Formula; System; Functional; Remark; E_rel (reference: monoclinic film) [meV per formula unit]
antipolar orthorhombic (Pbca) HfO2 with La on 12.5% of the cation sites and compensating vacancies on 3.12% of the O sites; clamped to the polar phase's (111) plane at +2% biaxial strain, in its own lowest orientation, one quasi-random Hf28La4O62 cell; DFT (LDA); not checked against measurements; -23.3
vacancy-compensated Ga-doped ZrO2 in the antipolar Pbca structure, 12.5% Ga on cation sites, 3.12% V_O on O sites; in-plane lattice fixed to the polar phase's (001) plane at -2% biaxial strain, most stable orientation of this phase, one Zr28Ga4O62 special quasirandom structure; DFT-r2SCAN; not checked against measurements; 43.5
La-doped tetragonal (P42/nmc) ZrO2 with La on 12.5% of cation sites and compensating vacancies on 3.12% of O sites; in-plane lattice fixed to the polar phase's (001) plane at -2% biaxial strain, most stable orientation of this phase, one Zr28La4O62 special quasirandom structure; DFT (LDA); the same calculation in r2SCAN+rVV10 missed its lab check; -99.4